Calculations on tetragonal LaCu2PuO2Se2 in P4mm, No. 99 with r²SCAN yield a μ_Pu of 4.30 μB.
Calculations on tetragonal Ce4PuO10 in I4/mmm, No. 139 with r²SCAN yield a μ_Pu of 3.61 μB.
With r²SCAN, we obtain for CsYb2F7 in Cmmm a μ_Yb of 0.97 μB.
Calculations on monoclinic Rb2LiNpCl6 in C2/m, No. 12 with r2SCAN+rVV10 yield a μ_Np of 3.67 μB.
With r2SCAN+rVV10, we obtain for monoclinic Cs3NpPu2Se6 in C2/m, No. 12 a μ_Np of 3.72 μB and a μ_Pu of 4.87 μB.